DFT results

amorphous SiO2 with 4.1 OH per nm², reaction RuCpEt(CO)2 → Ru(C5H5)Et(CO)* + CO (RuCpEt(CO)2 = dicarbonyl(cyclopentadienyl)(ethyl)ruthenium) at a full inhibitor layer of acetic acid (bound by AcOH + OH* → C2H3O2* + H2O; 3.4 per nm²), 1.45 nm² cell, gas at 10 Pa | transition-state theory on ωB97M-V//r2SCAN+rVV10 (remark: not checked against measurements; an unconfirmed saddle; one patch of a glass that a learned potential made; the separated products may be too high; the slab has a lower form; with estimated vibrations) | log₁₀ of the net reaction rate per surface site (s⁻¹) at 150 °C, side reactions ignored -16.2 | log₁₀ of the net reaction rate per surface site (s⁻¹) at 250 °C, side reactions ignored -13.3 | log₁₀ of the net reaction rate per surface site (s⁻¹) at 350 °C, side reactions ignored -11.3
amorphous HfO2 with 6.7 OH/nm², reaction Mo(cht)(CO)3 → Mo(cht)(CO)2* + CO (Mo(cht)(CO)3 = tricarbonyl(cycloheptatriene)molybdenum), supercell area 1.19 nm², p_gas = 10 Pa | transition-state theory on ωB97M-V//r2SCAN+rVV10 (remark: r2SCAN+rVV10 missed its lab check on sticking probabilities; one patch of a glass that a learned potential made; the saddle may be that of another motion) | log₁₀ of the net reaction rate per surface site (s⁻¹) at 150 °C, side reactions ignored -5.8 | log₁₀ of the net reaction rate per surface site (s⁻¹) at 250 °C, side reactions ignored -5.0 | log₁₀ of the net reaction rate per surface site (s⁻¹) at 350 °C, side reactions ignored -4.6 | log₁₀ of the net reaction rate per surface site (s⁻¹) at 450 °C, side reactions ignored -4.3
TiN(100) (clean surface), reaction Co(CO)3(NO) → O* + C3CoNO3* at a full inhibitor layer of butanethiol (bound by BuSH → C4H9S* + ½ H2; 5.6 per nm²), supercell area 1.78 nm², p_gas = 10 Pa | transition-state theory on r2SCAN+rVV10 (remark: not checked against measurements; a higher saddle may lie on the way; an unconfirmed saddle; its electronic state is in doubt; the inhibitors move aside, over an unknown barrier; the reference layer relaxed to a lower form; with estimated vibrations) | log₁₀ of the net reaction rate per surface site (s⁻¹) at 150 °C, side reactions ignored -26.4 | log₁₀ of the net reaction rate per surface site (s⁻¹) at 250 °C, side reactions ignored -21.8 | log₁₀ of the net reaction rate per surface site (s⁻¹) at 350 °C, side reactions ignored -18.8
clean (110) facet of W, reaction AlCl3 → AlCl3* (between the inhibitors) at a full inhibitor layer of butanethiol (bound by BuSH → C4H9S* + ½ H2; 6.1 per nm²), less one molecule per cell,, supercell area 1.48 nm², p_gas = 10 Pa | transition-state theory on r2SCAN+rVV10 (remark: not checked against measurements; from a constrained structure, not a true saddle; the inhibitors move aside, over an unknown barrier; the reference layer relaxed to a lower form; the top may be a constrained point on the way into the layer; with estimated vibrations) | log₁₀ of the net reaction rate per surface site (s⁻¹) at 150 °C, side reactions ignored -5.3 | log₁₀ of the net reaction rate per surface site (s⁻¹) at 250 °C, side reactions ignored -4.3 | log₁₀ of the net reaction rate per surface site (s⁻¹) at 350 °C, side reactions ignored -3.6